Simulation summary

[PET-OMAD-S (machine-learned potential)] Ta2NbSiC4 (space group P3m1): mean atomic volume = 13.1 Å³/atom
[HSE12] C7H8S (space group P2_1): calculated energy gap = 5.10 eV
[LDA] Cu2Te (space group C2/m): mean atomic volume = 17.7 Å³/atom
[DD-RSH-CAM] MgC2 (space group P4_2/mnm), under biaxial strain of +1.6% in the (001) plane, other dimensions fixed: strong optical absorption onset E_onset at 10 μm⁻¹ = 6.509 eV, reflectivity R(λ = 589 nm) = 10.36 %, refractive index at a wavelength of 589 nm = 1.949, optical constant k at λ = 589 nm = 0.000, refractive index at a wavelength of 193 nm = 2.735, optical constant k at λ = 193 nm = 0.143